{"compound": "reduced-density amorphous InGaZnO4 (ρ = 4.75 g cm⁻³)", "system": "O atom (bonded to 1 In and 2 Ga at 1.81 to 2.07 Å), no defects, quench #4", "method": "r2SCAN with semicore states", "remark": "such values missed their lab check; a learned potential made the glass", "nuclear quadrupole coupling constant C_Q of ¹⁷O [MHz]": 6.04}